hydroxylated bixbyite In2O3(111) with 3.4 bridging OH/nm², reaction O-H* + InBr3 → O-InBr2* + HBr (first ligand exchange), 1.78 nm² cell by transition-state theory on RPBE//r2SCAN+rVV10 (remark: r2SCAN+rVV10 missed its lab check on barriers; the saddle may be that of another motion) => log10 of the rate constant in s⁻¹ from the adsorbed state at 100 °C -3.0, log10 of the rate constant in s⁻¹ from the adsorbed state at 200 °C 0.7, log10 of the rate constant in s⁻¹ from the adsorbed state at 300 °C 3.0, log10 of the rate constant in s⁻¹ from the adsorbed state at 400 °C 4.7
β-Si3N4(0001) with 6.0 NH2 and 6.0 NH per nm², reaction Si-N-H* + BCl3 → Si-N-BCl2* + HCl (next cycle's ligand exchange; following N-H* + SiCl4 → N-SiCl3* + HCl and then N-SiCl3* + NH3 → N-SiCl2(NH2)* + HCl and then N-SiCl2(NH2)* + NH3 → N-SiCl(NH2)2* + HCl and then N-SiCl(NH2)2* + NH3 → N-Si(NH2)3* + HCl; the grafted Si is bonded to one NH of the surface), 1.50 nm² cell by transition-state theory on HSE06-D3(BJ)//r2SCAN+rVV10 with a ωB97M-V cluster correction (remark: r2SCAN+rVV10 missed its lab check on barriers; the products lie above the transition state; this method's largest rise lies between other states) => log10 of the rate constant (s⁻¹) for reaction from the adsorbed state at 100 °C -0.8, log10 of the rate constant (s⁻¹) for reaction from the adsorbed state at 200 °C 2.2, log10 of the rate constant (s⁻¹) for reaction from the adsorbed state at 300 °C 4.1, log10 of the rate constant (s⁻¹) for reaction from the adsorbed state at 400 °C 5.5
pristine ZrN(100) surface, etch step *Zr + *NH2 + HF(g) → *Zr-F + NH3(g) (HF turning NH2 into NH3; once the site has reacted with 2 HF), 1.36 nm² cell by transition-state theory on r2SCAN+rVV10 (remark: not checked against measurements; the products lie above the transition state) => log10 of the rate constant (s⁻¹) from the adsorbed state at 25 °C 7.6, log10 of the rate constant (s⁻¹) from the adsorbed state at 250 °C 10.2, log10 of the rate constant (s⁻¹) from the adsorbed state at 600 °C 11.6
clean Si(001)-2x1, reaction Si4H10(g) → Si2H5* + Si2H5* (dissociative adsorption; the two halves go to the two atoms of one dimer) at whichever two nearby dimer atoms give the lowest path (bare Si and bare Si), 2.36 nm² cell by transition-state theory on r2SCAN+rVV10 (remark: this method missed its lab check on barriers) => log10 of the rate constant in s⁻¹ from the adsorbed state at 800 °C 10.5, log10 of the rate constant in s⁻¹ from the adsorbed state at 1000 °C 10.8
Si0.5Ge0.5(100) with coadsorbed OH (on every dimer Si) and H (on every dimer Ge) in an alternating-side pattern along the row, etch step (*GeH)(*Si)2Si(OH) + HF(g) + HF(g) → (*GeH)(*Si)2SiF + HF(g) + H2O(g) (HF replacing OH, with a second HF as the proton's relay), at the Si that starts bonded to O at 1.66, Si at 2.35, Si at 2.36 and Ge at 2.47 Å, whose 1.66 Å bond breaks, 1.22 nm² cell by transition-state theory on HSE06-D3(BJ)//r2SCAN+rVV10 with a CCSD(T) cluster correction (remark: r2SCAN+rVV10 missed its lab check on barriers; one random arrangement of the alloy) => log10 of the rate constant in s⁻¹ for reaction from the adsorbed state at 25 °C -7.6, log10 of the rate constant in s⁻¹ for reaction from the adsorbed state at 250 °C 0.6, log10 of the rate constant in s⁻¹ for reaction from the adsorbed state at 600 °C 5.0
LaF3(0001), ligand transfer F* + Al(CH3)2(OCH3) → OCH3* + AlF(CH3)2, which hands OCH3 to a top La atom (originally bonded to 9 F), 1.33 nm² cell by transition-state theory on r2SCAN+rVV10 (remark: this method missed its lab check on barriers; a higher saddle may lie on the way; a lower path may exist; other bonds change too; the products lie above the transition state) => log10 of the rate constant (s⁻¹) from the adsorbed state at 150 °C -2.8, log10 of the rate constant (s⁻¹) from the adsorbed state at 250 °C 0.1, log10 of the rate constant (s⁻¹) from the adsorbed state at 350 °C 2.0
amorphous SiO2 with 1.4 free OH per nm², ligand transfer O* + BBr3 → O-BBr2* + Br*, which hands Br to a top Si atom (originally bonded to 4 O), 1.45 nm² cell by transition-state theory on ωB97M-V//r2SCAN+rVV10 with a CCSD(T) cluster correction (remark: not checked against measurements; one patch of a glass that a learned potential made; the site is in a strained three-membered ring; the surface is metastable, as it has a lower form) => log10 of the rate constant (s⁻¹) from the adsorbed state at 150 °C 7.8, log10 of the rate constant (s⁻¹) from the adsorbed state at 250 °C 8.7, log10 of the rate constant (s⁻¹) from the adsorbed state at 350 °C 9.3
amorphous Ta2O5 with 4.7 OH per nm², reaction O-H* + O-AlMeCl* → (O)2AlCl* + CH4 (later ligand exchange; following O-H* + AlMe2Cl → O-AlMeCl* + CH4; the grafted Al is bonded to one O and two OH of the surface), 1.27 nm² cell by transition-state theory on HSE06-D3(BJ)//r2SCAN+rVV10 (remark: r2SCAN+rVV10 missed its lab check on barriers; one patch of a glass that a learned potential made) => lg(k/s⁻¹) at 100 °C 2.5, lg(k/s⁻¹) at 200 °C 4.5, lg(k/s⁻¹) at 300 °C 5.8, lg(k/s⁻¹) at 400 °C 6.7
wurtzite ZnO(0001) with a bridging hydroxyl coverage of 5.6 OH/nm², reaction O-H* + Zn(iPr)2 → O-Zn(iPr)* + C3H8 (first ligand exchange), 1.08 nm² cell by transition-state theory on rev-vdW-DF2//r2SCAN+rVV10 (remark: r2SCAN+rVV10 missed its lab check on barriers; a barrierless path may exist; a lower path may exist; the polar slab has an unscreened field) => log10 of the rate constant in s⁻¹ from the adsorbed state at 100 °C 8.4, log10 of the rate constant in s⁻¹ from the adsorbed state at 200 °C 9.4, log10 of the rate constant in s⁻¹ from the adsorbed state at 300 °C 10.0, log10 of the rate constant in s⁻¹ from the adsorbed state at 400 °C 10.4
bare (001) face of tetragonal-phase SrTiO3, terminated by a TiO2 plane, etch step ClF3(g) → Cl (on 2 O) + 3 F (each on 1 Ti) (ClF3 breaking its Cl-F bond), 1.21 nm² cell by transition-state theory on RPBE//r2SCAN+rVV10 (remark: not checked against measurements; a lower path may exist) => log10 of the rate constant (s⁻¹) from the adsorbed state at 25 °C 10.5, log10 of the rate constant (s⁻¹) from the adsorbed state at 250 °C 11.3, log10 of the rate constant (s⁻¹) from the adsorbed state at 600 °C 11.7
clean Ge(001)-(2×1) apart from the reaction site, reaction Al(CH3)2* → AlCH3* + CH3* (decomposition of an adsorbed fragment; the group's CH3 moves to a surface Ge atom that is three or more bonds from its site, and its Al atom bonds to a surface Ge atom that is two bonds from its site) at the two atoms of one dimer (Ge-Al(CH3)2 and Ge-CH3), 2.56 nm² cell by transition-state theory on rev-vdW-DF2//r2SCAN+rVV10 (remark: r2SCAN+rVV10 missed its lab check on barriers; a state with two lone dangling bonds may have a lower, spin-polarized form) => lg(k/s⁻¹) at 300 °C 6.8, lg(k/s⁻¹) at 400 °C 7.6, lg(k/s⁻¹) at 500 °C 8.1
hydroxylated rutile SnO2(110) with 4.7 on-top OH and 4.7 bridging OH per square nanometre, reaction O-Sn(iPr)(NMe2)2* + H2O → O-Sn(iPr)(NMe2)(OH)* + HNMe2 (co-reactant's ligand exchange; following O-H* + Sn(iPr)(NMe2)3 → O-Sn(iPr)(NMe2)2* + HNMe2; the grafted Sn is bonded to one O of the surface), 1.29 nm² cell by transition-state theory on RPBE//r2SCAN+rVV10 (remark: r2SCAN+rVV10 missed its lab check on barriers; a lower path may exist; sensitive to the slab's thickness) => log10 of the rate constant in s⁻¹ from the adsorbed state at 300 °C 7.7
clean Ge(001)-2×1, reaction In (adatom) + Ge (top layer) → In (top layer) + Ge (adatom) (an adatom's exchange into the top layer), 2.56 nm² cell by transition-state theory on r2SCAN+rVV10 (remark: not checked against measurements; may be too high, as neighbouring dimers tilt alike at a saddle) => lg(k/s⁻¹) at 300 °C 1.9, lg(k/s⁻¹) at 400 °C 3.5, lg(k/s⁻¹) at 500 °C 4.7
amorphous InGaZnO4 with a surface OH density of 6.9 nm⁻², reaction OH* + aniline → NHPh* + H2O (surface group's replacement), 1.16 nm² cell by transition-state theory on rev-vdW-DF2//r2SCAN+rVV10 (remark: not checked against measurements; a higher saddle may lie on the way; one patch of a glass that a learned potential made; the barrier may be largely the molecule's release from another site; the products lie above the transition state) => log10 of the rate constant (s⁻¹) for reaction from the adsorbed state at 400 °C 9.0
OH/H2O-terminated GaN(0001) in a 3:1 ratio over all outermost Ga atoms, reaction O-H* + SiH3(NiPr2) → O-SiH3* + HNiPr2 (first ligand exchange), 1.05 nm² cell by transition-state theory on r2SCAN+rVV10 (remark: this method missed its lab check on barriers; other bonds change too; the polar slab has an unscreened field) => log10[k(100 °C)/s⁻¹], starting from an intermediate 8.9, log10[k(200 °C)/s⁻¹], starting from an intermediate 9.7, log10[k(300 °C)/s⁻¹], starting from an intermediate 10.2, log10[k(400 °C)/s⁻¹], starting from an intermediate 10.5
hydroxylated monoclinic-phase ZrO2(001) at 7.5 bridging OH per nm², reaction O-H* + TaCl5 → O-TaCl4* + HCl (first ligand exchange), 1.07 nm² cell by transition-state theory on HSE06-D3(BJ)//r2SCAN+rVV10 (remark: r2SCAN+rVV10 missed its lab check on barriers; a higher saddle may lie on the way; a lower path may exist; the products lie above the transition state; the saddle may be that of another motion) => log10 of k in s⁻¹ for the step from an intermediate over the barrier at 100 °C -6.1, log10 of k in s⁻¹ for the step from an intermediate over the barrier at 200 °C -1.8, log10 of k in s⁻¹ for the step from an intermediate over the barrier at 300 °C 0.9, log10 of k in s⁻¹ for the step from an intermediate over the barrier at 400 °C 2.9
hydroxylated (-111) surface of monoclinic HfO2, bearing 2.3 terminal and 2.3 bridging OH groups per square nanometre, reaction O-H* + O-AlMe(OiPr)* → (O)2Al(OiPr)* + CH4 (later ligand exchange; following O-H* + AlMe2(OiPr) → O-AlMe(OiPr)* + CH4; the grafted Al is bonded to one O and one OH of the surface), 1.31 nm² cell by transition-state theory on HSE06-D3(BJ)//r2SCAN+rVV10 (remark: r2SCAN+rVV10 missed its lab check on barriers) => lg(k/s⁻¹) at 100 °C -9.6, lg(k/s⁻¹) at 200 °C -4.8, lg(k/s⁻¹) at 300 °C -1.7, lg(k/s⁻¹) at 400 °C 0.5
otherwise chlorine-covered germanium (001)-(2×1) surface, reaction CH3* + H* → CH4(g) (recombinative desorption) at the two atoms of one dimer (Ge-CH3 and Sn-H), 2.56 nm² cell by transition-state theory on HSE06-D3(BJ)//r2SCAN+rVV10 with a ωB97M-V cluster correction (remark: r2SCAN+rVV10 missed its lab check on barriers; the surface rearranged as it relaxed) => lg(k/s⁻¹) at 300 °C -5.6, lg(k/s⁻¹) at 400 °C -2.7, lg(k/s⁻¹) at 500 °C -0.7
hydroxylated β-Ga2O3(010), with 5.8 terminal OH and 5.8 bridging OH per nm², reaction O-Sn(OMe)3* + H2O → O-Sn(OH)(OMe)2* + MeOH (co-reactant's ligand exchange; following O-H* + Sn(OMe)4 → O-Sn(OMe)3* + MeOH; the grafted Sn is bonded to two O and one OH of the surface), 1.37 nm² cell by transition-state theory on ωB97M-V//r2SCAN+rVV10 (remark: r2SCAN+rVV10 missed its lab check on barriers) => log10 of the rate constant in s⁻¹ from the adsorbed state at 300 °C 1.8, log10 of the rate constant in s⁻¹ from the adsorbed state at 400 °C 3.3
bare hexagonal La2O3(0001), etch step *OH + *OH → *O + H2O(g) (H2O forming from OH and a neighbouring OH; once the site has reacted with 2 HBr), 1.20 nm² cell by transition-state theory on r2SCAN+rVV10 (remark: not checked against measurements; the initial surface may have a lower form; the products lie above the transition state) => common logarithm of the barrier-crossing rate coefficient in s⁻¹ at 25 °C -5.7, common logarithm of the barrier-crossing rate coefficient in s⁻¹ at 250 °C 2.1, common logarithm of the barrier-crossing rate coefficient in s⁻¹ at 600 °C 6.2
Pt(111) clean surface, reaction TaCl5 → TaCl4* + Cl* (dissociative adsorption), 1.07 nm² cell by transition-state theory on rev-vdW-DF2//r2SCAN+rVV10 (remark: r2SCAN+rVV10 missed its lab check on barriers; its electronic state is in doubt) => log10 of the rate constant in s⁻¹ from the adsorbed state at 100 °C 10.6, log10 of the rate constant in s⁻¹ from the adsorbed state at 200 °C 11.2, log10 of the rate constant in s⁻¹ from the adsorbed state at 300 °C 11.6, log10 of the rate constant in s⁻¹ from the adsorbed state at 400 °C 11.8
otherwise bare AlSb(110), reaction H* + H* → H2(g) (recombinative desorption) at two bonded surface atoms (Al-H and Sb-H), 1.61 nm² cell by transition-state theory on r2SCAN+rVV10 (remark: this method missed its lab check on barriers) => lg(k/s⁻¹) at 400 °C 6.0, lg(k/s⁻¹) at 550 °C 7.3, lg(k/s⁻¹) at 700 °C 8.2
hydroxylated α-Al2O3(0001) with 15.3 bridging OH per nm², reaction O-H* + ZnMe2 → O-ZnMe* + CH4 (first ligand exchange), 1.37 nm² cell by transition-state theory on HSE06-D3(BJ)//r2SCAN+rVV10 (remark: r2SCAN+rVV10 missed its lab check on barriers) => log10 of the rate constant (s⁻¹) for reaction from the adsorbed state at 300 °C 6.7, log10 of the rate constant (s⁻¹) for reaction from the adsorbed state at 400 °C 7.7